When F at the coincidence interface of Mo(001) with TiN(001) (one solute atom per 0.79 nm², matched at 8:9 surface cells, rotated by 45°, TiN strained by -0.7% and -0.7%) is calculated with r2SCAN (remark: not checked against measurements; an idealized interface, with no sites tried inside the TiN), the segregation energy from a substitutional site in bulk Mo (negative if bound) (most stable site) is -3.94 eV.
We ran r2SCAN on an interstitial O2 in amorphous InGaZnO_x (In:Ga:Zn = 1:3:6) (charge -2, as a peroxide ion, with O bonded to Ga at 2.07 Å, Zn at 2.27 Å, and O bonded to Zn at 2.04 Å, Ga at 2.04 Å) (remark: a learned potential made the glass) and found that its O-O bond length is 1.482 Å, its highest harmonic wavenumber of the defect's atoms, with the host held is 859 cm-1 and its mean Bader charge of that O is -0.72 e.
We ran RPBE-D3//r²SCAN+rVV10 on acetylacetone (enol) adsorbed on amorphous SiO2 with 4.1 Si-CH3 per nm² (not dissociated, surface concentration 0.69E14 cm-2) (remark: not checked against measurements; one small patch, and a learned potential made the glass; at best metastable, as a reacted form is lower in r2SCAN+rVV10) and found that its adsorption energy (negative if bound) is -0.54 eV.
When aqueous Si-N scission with the HF/H3O⁺ pair as the etchant (Si(CH3)3-NHSiH3 cluster for SiCN) (3 additional explicit water molecules, 1 M preassociated etchant, direct pathway without adduct formation) is calculated with LC-ωPBE-D3(BJ)/SMD//B3LYP-D4 (remark: this method missed its lab check; the change with temperature is unreliable; ωB97M-V's Si-N barriers are far below those from measured etch rates), the log10 of the Eyring rate per bond in s⁻¹ (80 °C, 1 mol/L of preassociated etchant) is 8.2.
We ran HSE06 on r²SCAN+rVV10 geometries on a 5-layer stack of WS2 in AbA BcB CbC BaB AcA stacking (site letters run upward through the stack, cations lowercase and anions uppercase) (remark: not checked against measurements) and found that its valence band maximum relative to the vacuum above (at Γ) is -5.602 eV, its share of the valence band maximum on layer 1 from the bottom is 2 %, its share of the valence band maximum on layer 2 from the bottom is 14 %, its share of the valence band maximum on layer 3 from the bottom is 32 %, its share of the valence band maximum on layer 4 from the bottom is 38 % and its share of the valence band maximum on layer 5 from the bottom is 13 %.
When an O atom (bonded to 3 Ga; 3.53 Å from the defect) at interstitial H (charge -1; as a hydroxyl; nearest metals Ga at 2.0 Å, Ga at 2.5 Å, Ga at 2.5 Å, Ga at 3.1 Å and Ga at 3.7 Å) in amorphous-phase Ga2O3 is calculated with LAK on r²SCAN geometries (remark: such values missed their lab check; a learned potential made the glass; metals trap two of the electrons, and in HSE06 such forms are almost never as stable as charge +1), the quadrupole coupling C_Q of ¹⁷O is 4.16 MHz.
We ran scalar-relativistic LDA on an isolated neutral Sc–Pt atom pair (lowest-lying state found, central collision (b = 0), energy in the centre-of-mass frame) (remark: not checked against measurements) and found that its distance of closest approach (at 300 eV) is 0.850 Å, its distance of closest approach (at 1000 eV) is 0.631 Å and its distance of closest approach (at 3000 eV) is 0.4491 Å.
We ran r²SCAN+rVV10 on one Kr atom in porous carbon-doped oxide (SiCOH) with a methyl-to-silicon ratio of 2:3 (Si27C18O45H54 supercell) (most favorable site in one cell, center to nearest glass atom 3.13 Å before insertion, shortest contact after insertion 3.15 Å for Kr–H) (remark: not checked against measurements; the glass is a bond-switching model) and found that its solution energy (from the free gas, negative if bound) is -0.20 eV and its zero-point correction to the solution energy is 0.00 eV.
We ran DD-PBE0 on a substitutional nitrogen impurity (N_O) in amorphous In-Ga-Zn-O of composition In:Ga:Zn = 1:4:1 (O site originally coordinated by three Ga atoms at 1.85, 1.91 and 2.01 Å) (remark: a learned potential made the glass; not checked against measurements, and a related check on crystals missed; a single hole may be bound too weakly; one site in one model) and found that its transition level below conduction band (+1/0) is 0.79 eV, its transition level below conduction band (0/-1) is 1.38 eV, its transition level above valence band (+1/0) is 3.04 eV and its transition level above valence band (0/-1) is 2.46 eV.
When an O atom (bonded to 1 In and 3 Zn; 3.60 Å from the defect) at an O vacancy holding one H (charge -1; as H on metal; the missing O was bonded to 2 In and 1 Ga; nearest metals In at 2.0 Å, In at 2.3 Å, Ga at 2.4 Å, Ga at 3.0 Å and Zn at 3.5 Å) in non-crystalline In–Ga–Zn oxide with [In]:[Ga]:[Zn] = 3:1:2 is calculated with r2SCAN (remark: such values missed their lab check; a learned potential made the glass; metals trap two of the electrons, and in HSE06 such forms are almost never as stable as charge +1), the quadrupole coupling C_Q of ¹⁷O is 3.03 MHz and the field-gradient asymmetry η is 0.59.
When the reaction O-H* + Hf(MeCp)2Me(OMe) → O-Hf(MeCp)2(OMe)* + CH4 (Hf(MeCp)2Me(OMe) = methoxo(methyl)bis(methylcyclopentadienyl)hafnium) at a full inhibitor layer of acetic acid (bound by AcOH + OH* → C2H3O2* + H2O; 6.7 per nm²), less one molecule per cell, on amorphous HfO2 with 6.7 OH per nm² (1.19 nm² cell) is calculated with r²SCAN+rVV10 (remark: a spectator ligand has slipped on or left its metal; a surface atom is drawn up, over an unknown barrier; an unconfirmed saddle; one patch of a glass that a learned potential made), the Bader charge of the reacting O atom at the transition state is -1.29 e, the Bader charge of the reacting H atom at the transition state is 0.52 e, the Bader charge of the reacting Hf atom at the transition state is 2.41 e and the Bader charge of the reacting C atom at the transition state is -0.48 e.
When hydrolytic Si-O cleavage of Si(OH)3-OB(OH)2 (a cluster representing borosilicate glass) by liquid water (in neat water with 3 additional explicit waters, associative route) is calculated with LC-ωPBE-D3(BJ)/SMD//B3LYP-D4 (remark: this method missed its lab check), the Gibbs energy barrier at 25 °C (largest rise from the reactants or any minimum reached first) is 76.9 kJ/mol and the log10 of the Eyring rate per bond in s⁻¹ (25 °C, in pure water) is -0.7.
When Ru on Al's site in Al3Sc (Pm-3m) (rich limits set by the pure elements or spontaneous vacancies, ignoring other compounds) is calculated with RPBE on r²SCAN geometries (remark: not checked against measurements), the solution energy (Al-rich, Ru from bulk Ru) is -0.51 eV and the solution energy (Sc-rich, Ru from bulk Ru) is -1.09 eV.
We ran r2SCAN on trivalent Si (one dangling bond, neighbors Ge, O and Si) near the interface between SiO2 and (001)-oriented Si0.5Ge0.5 epitaxially strained to Si (0.7 Å into the Si0.5Ge0.5 from interface 2, total charge +1, reaction: among the atoms of Si-H + H on an anion, a step that breaks O-H and forms H-H) (remark: one path at one site in one model; the same calculation in HSE06 missed its lab check) and found that its reaction energy (final less initial state) is 0.06 eV.
When the gas-phase dissociative ionization e⁻ + InMe(iPr) → InMe⁺ + iPr + 2 e⁻ is calculated with B2GP-PLYP-D3(BJ)//ωB97X-D3(BJ) (remark: not checked against measurements), the thermochemical threshold energy at 0 K is 7.99 eV.
When intermetallic HgIn (No. 166) (r2SCAN-optimized geometry) is calculated with r2SCAN, the ballistic conductance per area (across the (0001) plane) is 0.971 ×10¹⁵ S/m², the ballistic conductance per area (across the (10-10) plane) is 0.873 ×10¹⁵ S/m², the ballistic conductance per area (across the (11-20) plane) is 0.852 ×10¹⁵ S/m² and the ballistic conductance per area (across the (10-11) plane) is 0.884 ×10¹⁵ S/m².
We ran r²SCAN on r²SCAN+rVV10 geometries on intact adsorbed GaMe3 on bare Ir(111) (coverage 0.98 per nm²) (remark: at best metastable, as a reacted form is lower) and found that its work function with the adsorbate is 4.56 eV.
We ran HSE06 on r²SCAN geometries on an O atom (bonded to 1 In, 1 Ga and 2 Zn; 3.10 Å from the defect) at an O vacancy holding one H (charge -1; as H on metal; the missing O was bonded to 3 In and 1 Zn; nearest metals Zn at 1.9 Å, In at 2.2 Å, In at 2.6 Å, In at 3.1 Å and Zn at 3.7 Å) in non-crystalline In–Ga–Zn oxide with [In]:[Ga]:[Zn] = 1:1:2 (remark: such values missed their lab check; a learned potential made the glass; metals trap two of the electrons, and in HSE06 such forms are almost never as stable as charge +1; includes a lasting rearrangement of the glass) and found that its quadrupole coupling C_Q of ¹⁷O is 3.07 MHz.
We ran HSE06 on Pt migration by the interstitial mechanism in InGaZnO4 (P2/m) (with its cations ordered, path: the lowest for long-range travel along one line, charge +2) (remark: not checked against measurements) and found that its migration barrier is 2.48 eV.
When an oxygen divacancy in cubic Sc2O3 (ground-state configuration in each charge state) is calculated with DD-r²SCAN (remark: not checked against measurements), the lowest principal value of the elastic dipole (positive if it expands the crystal) (charge 0) is -1.2 eV, the middle principal value of the elastic dipole (positive if it expands the crystal) (charge 0) is -0.4 eV and the highest principal value of the elastic dipole (positive if it expands the crystal) (charge 0) is 1.6 eV.
We ran r²SCAN+rVV10 + transition-state theory with a kT/h prefactor on a regular Al-O bond near the interface of amorphous Al2O3 on amorphous InGaZnO4 (0.3 Å into the amorphous InGaZnO4 from interface 1, total charge 0, reaction: among the atoms of Al-O + H2, a step that breaks In-O, Zn-O, Zn-O and H-H and forms Zn-O, Zn-H, Zn-O and O-H) (remark: one path at one site in one model; a more direct path may be much lower; not checked against measurements) and found that its log10 of the zero-point-corrected forward rate per second (at 125 °C) is -9.3, its log10 of the zero-point-corrected forward rate per second (at 400 °C) is 0.0, its log10 of the zero-point-corrected reverse rate per second (at 125 °C) is 2.6 and its log10 of the zero-point-corrected reverse rate per second (at 400 °C) is 7.0.
When L12 LaSn3 (Pm-3m) ((111) top surface, current in that plane and perpendicular to [10-1], single crystal with fully diffuse surfaces) is calculated with r²SCAN + a Boltzmann size-effect model (remark: not checked against measurements; its bulk resistivity comes from a calculation that missed its lab check; the lattice has imaginary phonons at 295 K in one or more functionals), the square-wire resistivity at 295 K (5 nm wide) is 45.0 μΩ cm, the square-wire resistivity at 295 K (10 nm wide) is 35.5 μΩ cm and the square-wire resistivity at 295 K (20 nm wide) is 30.9 μΩ cm.
We ran r²SCAN ΔSCF on r²SCAN+rVV10 geometries on an O atom (bonded to C; the lower in binding energy of 2 such; one of 3 alike) of gaseous pentacarbonyliron (Fe(CO)5) (in the isolated-molecule limit) and found that its core-level O 1s binding energy (from the vacuum level, calibrated to one measured line) is 539.90 eV, its core-level O 1s binding-energy shift (relative to O bonded to 2 H in gaseous H2O) is 0.00 eV, its initial-state part of the O 1s shift (relative to O bonded to 2 H in gaseous H2O) is 2.37 eV and its final-state (screening) part of the O 1s shift (relative to O bonded to 2 H in gaseous H2O) is -2.37 eV.
When an In atom (with a share of the trapped electrons; neighbours O at 2.14, 2.17, 2.28, 2.28 and 2.43 Å; nearest metal Zn at 2.78 Å; 1.8 Å from the defect) at an O vacancy (charge 0; the missing O was bonded to 2 In and 1 Zn; nearest metals In at 1.7 Å, Zn at 1.7 Å, In at 1.8 Å, Zn at 3.4 Å and Zn at 3.5 Å) in amorphous In-Zn oxide (In:Zn = 1:1) is calculated with r2SCAN (remark: not checked against measurements; a learned potential made the glass; with the core hole its sign may differ), the initial-state In 1s binding-energy shift (relative to its element's mean in the defect-free film) is 0.41 eV and the initial-state In 1s binding-energy shift (relative to the same atom without the defect) is 0.60 eV.